- CrB-type VB (Cmcm, orthorhombic), +1.2% biaxial strain in the (100) plane: PET-OMAD-S (machine-learned potential) elastic strain energy 4.599 meV atom⁻¹, average of the two in-plane principal stresses (tension taken as positive) 6.881 GPa